Simulation summary

Calculations on the reaction Ru(dmbd)(CO)3 → Ru(dmbd)(CO)2* + CO (Ru(dmbd)(CO)3 = tricarbonyl(2,3-dimethylbutadiene)ruthenium) on TiN(111) surface with 1 ML of F at the lattice positions of the next N layer (0.93 nm² periodic slab model) with optB88-vdW//r2SCAN+rVV10 (remark: r2SCAN+rVV10 missed its lab check on barriers; a higher saddle may lie on the way) yield a transition-state energy relative to the adsorbed state of 1.62 eV and a TS energy relative to separated reactants of 0.91 eV.
Calculations on the reaction Si2H6 → SiH2(SiH3)* + H* on amorphous HfO2 with 6.7 OH per nm² (1.19 nm² cell) with r2SCAN+rVV10 (remark: this method missed its lab check on barriers; a lower path may exist; one patch of a glass that a learned potential made; other bonds change too; the saddle may be that of another motion) yield a transition-state energy relative to the adsorbed state of 0.89 eV and a TS energy relative to separated reactants of 0.28 eV.